clean Ru(0001), reaction Ir(acac)3 → C15H20IrO6* + H* (by C-H scission; Ir(acac)3 = tris(acetylacetonato)iridium), 1.57 nm² cell by optB88-vdW//r2SCAN+rVV10 (remark: not checked against measurements) => E(adsorbed products) − E(separated reactants), with the surface annealed -3.09 eV
amorphous HfO2 with 6.7 OH/nm², reaction MoO2Cl2 → MoO2Cl* + Cl* at a full inhibitor layer of acetylacetone (enol) (bound by Hacac + OH* → C5H7O2* + H2O; 3.3 per nm²), less one molecule per cell,, 1.19 nm² cell, gas at 10 Pa by transition-state theory on rev-vdW-DF2//r2SCAN+rVV10 (remark: not checked against measurements; from a constrained structure, not a true saddle; one patch of a glass that a learned potential made; the inhibitors move aside, over an unknown barrier; the product can fall back, so it assumes a further step that takes 1 s; the top may be a constrained point on the way into the layer; the top of the way in, as none of the reaction's own was located; with estimated vibrations) => lg(r_net / s⁻¹) per site, competing pathways excluded, T = 250 °C -5.8
β-Si3N4(0001) with 6.0 OH and 6.0 NH per nm², carrying the product of O-H* + RuCp2 → O-Ru(C5H5)* + CpH, H2 adsorbed, 1.50 nm² cell, gas at 10 Pa by transition-state theory on HSE06-D3(BJ)//r2SCAN+rVV10 (remark: not checked against measurements; the slab has a lower form) => log10 θeq of the intact molecule at 250 °C, neglecting reactions -4.9
amorphous MoO3 surface bearing 4.1 OH groups per square nanometer, a model of the native oxide on Mo metal, tricarbonyl(trimethylenemethane)ruthenium adsorbed on a full inhibitor layer of bis(dimethylamino)dimethylsilane (bound by SiMe2(NMe2)2 + H* → SiC4H12N* + C2H7N; 2.0 per nm²), 1.46 nm² cell by HSE06-D3(BJ)//r2SCAN+rVV10 (remark: not checked against measurements; one patch of a glass that a learned potential made) => molecular ΔE_ads (negative for binding) -0.54 eV
clean Cu(111), reaction Al(iBu)3 → AlC8H18* + C4H8* + H* (in which further bonds part too; Al(iBu)3 = triisobutylaluminium), 1.48 nm² cell by r2SCAN+rVV10 => C–H separation at the saddle point for the bond that breaks 1.76 angstrom, lower bound for the imaginary normal-mode frequency of the first-order saddle point 729 cm^-1, zero-point energy correction to the transition-state energy relative to the separated reactants -0.28 eV
amorphous Ta2O5 with 4.7 OH per nm², reaction C2H5O* + H2O → EtOH + OH* at a full inhibitor layer of ethanol (bound by EtOH + OH* → C2H5O* + H2O; 4.7 per nm²), 1.27 nm² cell by optB88-vdW//r2SCAN+rVV10 (remark: r2SCAN+rVV10 missed its lab check on layers' densities and losses; one patch of a glass that a learned potential made; the slab has a lower form) => Ea from the adsorbed state 0.66 eV, ΔETS (vs. separated reactants) -0.01 eV, E(adsorbed products) − E(separated reactants) -0.26 eV, E(separated products) − E(separated reactants) 0.42 eV, E_des of the gaseous product 0.68 eV
amorphous Al2O3 with 7.2 OH/nm², reaction MoF6 → MoF5* + F* at a full inhibitor layer of butylphosphonic acid (bound by BuPO3H2 + OH* → PC4H10O3* + H2O; 5.4 per nm²), 1.11 nm² cell, gas at 10 Pa by transition-state theory on r2SCAN+rVV10 (remark: not checked against measurements; from a constrained structure, not a true saddle; one patch of a glass that a learned potential made; the final products' energy is unknown; the reference layer relaxed to a lower form; the slab has a lower form; with estimated vibrations) => lg(r_net / s⁻¹) per site, competing pathways excluded, T = 250 °C -49.8, lg(r_net / s⁻¹) per site, competing pathways excluded, T = 400 °C -39.0, lg(r_net / s⁻¹) per site, competing pathways excluded, T = 550 °C -32.1
La2O3(0001) (hexagonal, hydroxylated, 10.0 OH/nm²), reaction [C4H9S]* + Ru(tmm)(CO)3 → [C4H9S]Ru(tmm)(CO)2* + CO (Ru(tmm)(CO)3 = tricarbonyl(trimethylenemethane)ruthenium) at a full inhibitor layer of butanethiol (bound by BuSH + OH* → C4H9S* + H2O; 5.8 per nm²), less one molecule per cell,, 1.20 nm² cell, gas at 10 Pa by transition-state theory on HSE06-D3(BJ)//r2SCAN+rVV10 (remark: not checked against measurements; a higher saddle may lie on the way; a spectator ligand has slipped on or left its metal; an unconfirmed saddle; other bonds change too; the slab has a lower form; the surface has many forms, and lower ones may exist; with estimated vibrations) => activation energy for reaction out of the adsorbed state from the Arrhenius equation at 250 °C 3.34 eV, log10 of the rate constant from the adsorbed state in s⁻¹ at 250 °C -19.9, log10 of the reverse rate constant in s⁻¹ at 250 °C 3.6, log10 of the fraction of impinging molecules that react at 250 °C -32.5
bare W(110), reaction Mo(C6H6)2 → C12H11Mo* + H* (by C-H scission) at a full inhibitor layer of aniline (bound by aniline → C6H6N* + ½ H2; 2.7 per nm²), 1.48 nm² cell by r2SCAN+rVV10 (remark: the inhibitors move aside, over an unknown barrier) => Bader charge of the reacting W atom at the transition state 0.43 e, Bader charge of the reacting C atom at the transition state -0.34 e, Bader charge of the reacting H atom at the transition state -0.23 e
bare TiN(100) slab, reaction [C6H6N]* + GaCl3 → Cl* + [C6H6N]GaCl2 at a full inhibitor layer of aniline (bound by aniline → C6H6N* + ½ H2; 4.5 per nm²), 1.78 nm² cell by r2SCAN+rVV10 (remark: not checked against measurements; an unconfirmed saddle) => ΔETS (vs. separated reactants) 0.56 eV
N-MoOF3* on AlN(0001) (surface Al terminated by 75% NH2 and 25% NH3), formed by reaction of MoOF4 with N-H* and elimination of HF, H2 adsorbed, 1.00 nm² cell, gas at 10 Pa by transition-state theory on rev-vdW-DF2//r2SCAN+rVV10 (remark: not checked against measurements; the polar slab has an unscreened field; the precursor's own reaction is doubtful; the reference surface relaxed to a lower form) => log10 θeq of the intact molecule at 250 °C, neglecting reactions -8.1
bare Mo(110), reaction C8H18O3P* + H2 → OctPO3H2 + H* at a full inhibitor layer of octylphosphonic acid (bound by OctPO3H2 → PC8H18O3* + ½ H2; 5.9 per nm²), 1.54 nm² cell by rev-vdW-DF2//r2SCAN+rVV10 (remark: r2SCAN+rVV10 missed its lab check on layers' densities and losses; other bonds change too) => largest barrier from any local minimum along the path 0.90 eV, E(separated products) − E(separated reactants) 1.16 eV, E_des of the gaseous product 0.01 eV